Formula & System & Theory & Remark & net per-cycle Ru growth at 100 °C [atoms/nm²] \\
\hline
thermal ALD of Ru on Ru(0001) from Ru(dmpd)2, then O3, then H2 & doses: 10 Pa for 2 s then 100 Pa for 10 s then 100 Pa for 10 s, with 5 s purges, dmpd: 2,4-dimethylpentadienyl & a mean-field microkinetic model on r2SCAN+rVV10//rev-vdW-DF2 (worse than guessing on published processes) & this model missed its lab check; the model has no sink for the precursor's carbon, so any that stays limits growth; no growth of Ru, with solid RuO2 favoured; that may be false, as this functional puts deposition too far uphill & 0.00 \\